DFT results

| Crystal | Symmetry | Case | Functional | Remark | Result |
|---|---|---|---|---|---|
| γ-indium(II) selenide | - | Pt at an interstitial site | r2SCAN+rVV10 | - | platinum Bader net charge at a total defect charge of +1 -0.72 e; platinum Bader net charge at a total defect charge of 0 -1.08 e |
| corundum-type gallium sesquioxide | - | Pt at an interstitial site | r2SCAN meta-GGA | the guest may have taken a host atom's site | platinum Bader net charge at a total defect charge of +4 1.54 e |
| ordered In$_{0.75}$Al$_{0.25}$As | P$\bar{4}$3m | Pt atom occupying an In lattice site, an ordered alloy | r2SCAN+rVV10 | - | platinum Bader net charge at a total defect charge of +2 -0.30 e; platinum Bader net charge at a total defect charge of 0 -0.31 e |